Calculated properties

Task: estimate the r2SCAN meta-GGA result for WC (P-6m2, No. 187) (WC structure type, triaxial (hydrostatic) tensile loading) (remark: past the first instability in r2SCAN).
Answer: distance between the W-C neighbours that the load stretches most (at 12% mean linear strain) 2.456 Å, distance between the W-C neighbours that the load stretches most (at 14% mean linear strain) 2.499 Å, distance between the W-C neighbours that the load stretches most (at 16% mean linear strain) 2.541 Å, distance between the W-C neighbours that the load stretches most (at 18% mean linear strain) 2.584 Å and distance between the W-C neighbours that the load stretches most (at 20% mean linear strain) 2.626 Å